Simulation summary

compound; case; method; remark; result
isolated slab with 4 metal-atom layers built from bulk non-polar Pbcn HfO₂ in the (010) orientation; pristine surface, indexed using lattice parameters 4.9, 5.7 and 5.2 Å; r²SCAN on r²SCAN+rVV10 geometries; not checked against measurements; "surface energy (mean of both faces) 1.5 J/m^2; ΔE vs. bulk monoclinic (P21/c) 701.6 meV per cation; relative energy of the parent bulk polymorph, referenced to bulk monoclinic P21/c 92.7 meV per cation; magnitude of the vacuum potential step across the slab 0.00 eV"
free-standing (110) slab of polar orthorhombic (Pca21) Hf₀.₅Zr₀.₅O₂ with 8 cation layers; clean slab, c as the polar axis, Hf layers alternating with Zr layers; one-shot HSE06 on r²SCAN+rVV10 orbitals and geometries; not checked against measurements; "surface energy (mean of both faces) 1.6 J/m^2; ΔE vs. bulk monoclinic (P21/c) 524.0 meV per cation; relative energy of the parent bulk polymorph, referenced to bulk monoclinic P21/c 66.7 meV per cation"